detailed balance with unit sticking on rev-vdW-DF2 predicts that AlCl3 adsorbed on Al-terminated D023-ZrAl3(110) (remark: this method missed its lab check on binding energies) has a log10 of the desorption rate constant in s⁻¹ (200 °C) of -6.4, a log10 of the desorption rate constant in s⁻¹ (300 °C) of -2.5 and a log10 of the desorption rate constant in s⁻¹ (400 °C) of 0.3.

detailed balance with unit sticking on rev-vdW-DF2 predicts that Cu(Me-amd) adsorbed on Al/Cu-terminated η2-CuAl(001) (axes b < c < a) (Me-amd: N,N'-dimethylacetamidinate) (remark: this method missed its lab check on binding energies) has a log10 of the desorption rate constant in s⁻¹ (200 °C) of -26.9, a log10 of the desorption rate constant in s⁻¹ (300 °C) of -18.8 and a log10 of the desorption rate constant in s⁻¹ (400 °C) of -13.1.

detailed balance with unit sticking on optB88-vdW//rev-vdW-DF2 gives Al(N(CH<sub>3</sub>)<sub>2</sub>)2(Me-amd)(ads) on IrAl(110) (Al/Ir termination) (Me-amd: N,N'-dimethylacetamidinate) (remark: the same calculation in rev-vdW-DF2 missed its lab check on binding energies) a log10 of the desorption rate constant in s⁻¹ (300 °C) of -2.4 and a log10 of the desorption rate constant in s⁻¹ (400 °C) of 1.4.

detailed balance with unit sticking on r2SCAN+rVV10//rev-vdW-DF2 gives SiI<sub>4</sub>(ads) on HfSi(210) (Si-term., b < c < a) (remark: the same calculation in rev-vdW-DF2 missed its lab check on binding energies; an adsorbate has partly split; a pose with a barely broken bond is lower; some starts fell apart, so it may be short-lived) a log10 of the desorption rate constant in s⁻¹ (200 °C) of -18.0, a log10 of the desorption rate constant in s⁻¹ (300 °C) of -12.1 and a log10 of the desorption rate constant in s⁻¹ (400 °C) of -7.9.

detailed balance with unit sticking on optB88-vdW//rev-vdW-DF2 predicts that cyclo[CH(SiCl<sub>3</sub>)CHCHCHCH] adsorbed on Mo/Si-terminated tetragonal MoSi<sub>2</sub>(110) (remark: the same calculation in rev-vdW-DF2 missed its lab check on binding energies; some starts fell apart, so it may be short-lived) has a log10 of the desorption rate constant in s⁻¹ (200 °C) of 1.1, a log10 of the desorption rate constant in s⁻¹ (300 °C) of 4.3 and a log10 of the desorption rate constant in s⁻¹ (400 °C) of 6.5.

detailed balance with unit sticking on rev-vdW-DF2 gives adsorbed CH<sub>3</sub>C(CH<sub>2</sub>)OH on Al-terminated NiAl(100) (remark: this method missed its lab check on binding energies) a log10 of the desorption rate constant in s⁻¹ (200 °C) of -6.0, a log10 of the desorption rate constant in s⁻¹ (300 °C) of -1.8 and a log10 of the desorption rate constant in s⁻¹ (400 °C) of 1.1.

detailed balance with unit sticking on r2SCAN+rVV10//rev-vdW-DF2 gives Al(N(CH3)2)2(iPr-amd) adsorbed on Al-terminated Ni2Al3(10-11) (iPr-amd: N,N'-diisopropylacetamidinate) (remark: the same calculation in rev-vdW-DF2 missed its lab check on binding energies) a log10 of the desorption rate constant in s⁻¹ (200 °C) of -5.6, a log10 of the desorption rate constant in s⁻¹ (300 °C) of -0.7 and a log10 of the desorption rate constant in s⁻¹ (400 °C) of 2.7.

detailed balance with unit sticking on r2SCAN+rVV10//rev-vdW-DF2 predicts that cyclo[CH(SiI<sub>3</sub>)CHCHCHCH]* on Si-terminated Mo<sub>5</sub>Si<sub>3</sub>(110) (remark: the same calculation in rev-vdW-DF2 missed its lab check on binding energies; some starts fell apart, so it may be short-lived) has a log10 of the desorption rate constant in s⁻¹ (200 °C) of -0.7, a log10 of the desorption rate constant in s⁻¹ (300 °C) of 2.9 and a log10 of the desorption rate constant in s⁻¹ (400 °C) of 5.5.